MnHgSe$_2$ [R$\bar{3}$m] by DFT-PBEsol (remark: without LO-TO splitting) → highest zone-center phonon frequency 294 cm-1
Ag$_5$In [P$\bar{6}$2m] by PET-OMAD-S (machine-learned potential) (remark: without LO-TO splitting) → highest zone-center phonon frequency 168 cm-1